Calculated properties

InGaZnO₄ quenched into the amorphous state at 270 K ps⁻¹, In atom (bonded to 6 O at 2.12 to 2.44 Å), non-defective cell, melt-quench realization 4 by LAK on r2SCAN geometries (remark: such values missed their lab check, which had only other elements; a learned potential made the glass) → ¹¹⁵In nuclear quadrupole coupling constant (C_Q) 218 MHz